DFT results

formula; space group; case; theory; Voronoi spin population of the atom [electrons]
β-gallium oxide; No. 12; complex formed by a zirconium atom occupying a gallium lattice site and an iron atom occupying a gallium lattice site, charge +1, spin 5/2, on the Ga site with 6 O at a mean 2.00 Å and the Ga site with 6 O at a mean 2.00 Å, about C1 symmetry, nucleus: Fe with 6 O at 1.92 to 2.18 Å, part of the defect and with the most spin; DD-PBE0 on HSE06 geometries; 4.316